DFT results

compound & space group & system & functional & remark & result \\
\hline
BiSnO2Br & I4mm, no. 107 & - & r2SCAN+rVV10 & - & volume per atom 20 Å³/atom \\
HgCdSe2 & Cm, no. 8 & - & DFT (PBEsol) & without LO-TO splitting & highest phonon wavenumber at q = 0 (without LO–TO splitting) 181 cm⁻¹ \\
AlAuIn2Sb2P2 & P1, no. 1 & - & DFT (PBEsol) & - & effective mass of electrons 0.07 m₀ \\
Sn3Ge5 & Cm & +2% biaxial strain in the (001) plane & hybrid DFT (HSE06) & - & volume per atom 28 Å³/atom \\
SnRaF6 & R-3, no. 148 & pressure: 12 GPa & HSE06+BSE & - & exciton binding energy (lowest direct state) 1.629 eV; E_opt (first bright exciton) 6.506 eV; n(589 nm) with excitonic effects 1.653 \\
MnCu2SiSe2Te2 & Fmm2, no. 42 & - & DFT (r2SCAN) & - & heat of formation -0.4 eV per atom \\
AgAcOS & P4/nmm, no. 129 & - & hybrid DFT (HSE06) & - & volume per atom 20 Å³/atom \\
Au3Pt & C2/m, no. 12 & biaxial ε∥ = -1.2%, (001) plane & EAM (force field) & - & frequency of the lowest Γ-point optical mode (negative values denote imaginary frequencies) 56.62 cm⁻¹ \\
BaTi2O5 & C2 & - & GW (G0W0@PBEsol) & - & calculated smallest direct gap 4.672 eV \\
WTa7 & Cmmm, no. 65 & - & hybrid DFT (HSE06) & - & DOS near EF (about ±0.2 eV) 0.972 states/eV per atom \\
ZnZrY2 & P4mm, no. 99 & - & DFT (PBEsol) & without LO-TO splitting & highest phonon wavenumber at q = 0 (without LO–TO splitting) 167 cm⁻¹ \\
AgPdLaMg & R3m, no. 160 & - & SevenNet-0 (machine-learned potential) & - & volume per atom 23 Å³/atom \\
Rb2ZnSnTe4 & I-42m & on the lattice of Rb2ZnGeTe4 & hybrid DFT (HSE06) & without LO-TO splitting & highest phonon wavenumber at q = 0 (without LO–TO splitting) 207 cm⁻¹ \\
In2Ga4NP4As & P1 & - & hybrid DFT (HSE06) & - & calculated band gap 1.0 eV \\
VS2 & R3m, no. 160 & uniaxial strain ε = -2.4% along [1-100] & rVV10 & - & DOS near EF (about ±0.2 eV) 0.461 states/eV per atom; average band velocity magnitude at EF 1.671 10⁵ m/s; electron spin polarization in an energy window around EF -55.04 %; highest spin moment of any atom 0.768 Bohr magnetons; strain energy per atom 4.700 meV/atom; axial stress under uniaxial loading (tensile positive) -3.629 GPa \\
BiGa2SbO8 & Cmmm, no. 65 & - & DFT (PBEsol) & doubtful: differences from other cells or methods may come from unequal k-meshes, smearings or other settings; without LO-TO splitting & highest phonon wavenumber at q = 0 (without LO–TO splitting) 728 cm⁻¹ \\
Sr4Ti3O10 & I4/mmm & +0.5% biaxial strain in the (001) plane & AM05 & - & volume per atom 13 Å³/atom \\
SrGeTeO6 & P312, no. 149 & - & DFT-LDA & - & calculated smallest direct gap 3.436 eV \\
Cd4MgSe5 & R3m, no. 160 & biaxial ε∥ = -1.2%, (0001) plane & DFT (r2SCAN) & - & strain energy per atom 2.204 meV/atom; mean biaxial stress (tension positive) -1.048 GPa \\
HfCaN2 & R-3m, no. 166 & - & EV93 & - & calculated smallest direct gap 1.547 eV \\
Ag4S5O & C2, no. 5 & - & TM & doubtful: it includes the strain energy of another functional's geometry & heat of formation 0.2 eV per atom \\
Hg3MgO4 & P-43m, no. 215 & - & GAM & doubtful: the cell is unstable against strain in DFT & polycrystalline P-wave velocity 3.607 km s⁻¹; S-wave velocity of the polycrystalline material 1.556 km s⁻¹; Debye temperature from elastic wave velocities 202.2 K \\
Ca5B3O9F & Cm, no. 8 & uniaxial strain ε = +1.5% along [010] & DFT (r2SCAN) & - & strain energy per atom 1.138 meV/atom; axial stress under uniaxial loading (tensile positive) 1.936 GPa \\
LiSr2AgO4 & P4/mmm & -3% uniaxial strain along [001] & hybrid DFT (HSE06) & - & calculated band gap 2.4 eV \\
Fe4Y2Si3Ge & Amm2, no. 38 & biaxial ε∥ = -2.4%, (001) plane & DFT (r2SCAN) & - & maximum distance from Si to its first-shell neighbors 2.231 angstrom; lattice strain Δd/d0 of the (001) planes 2.363 % \\
WMoSiGe3 & Cm & - & DFT (PBEsol) & without LO-TO splitting & highest phonon wavenumber at q = 0 (without LO–TO splitting) 349 cm⁻¹ \\
Cd2HgZn2S5 & R3m & - & r2SCAN+D3(BJ)+SOC & - & effective mass of electrons 0.15 m₀ \\
ScAsO3 & R3m & - & TM & - & volume per atom 15 Å³/atom \\
PbTi2Sr3O9 & P-3m1, no. 164 & - & AK13 & - & mean clamped-ion dielectric constant 5.182; directionally averaged long-wavelength refractive index 2.276; double refraction (ne − no) -0.011 \\
SnSrSSe & P4/mmm, no. 123 & - & MS2 & - & volume per atom 27 Å³/atom \\
LaHfIr2 & P4/mmm & - & HISS & - & elastic tensor component C13 104.2 GPa; elastic tensor component C33 338.9 GPa; elastic tensor component C44 51.28 GPa; Voigt-Reuss-Hill Poisson ratio ν_VRH 0.304; polycrystalline P-wave velocity 4.157 km s⁻¹; S-wave velocity of the polycrystalline material 2.204 km s⁻¹ \\
Bi2YNaO6 & R3, no. 146 & keeping the NaScBi2O6 lattice & DFT (r2SCAN) & - & calculated smallest direct gap 1.417 eV \\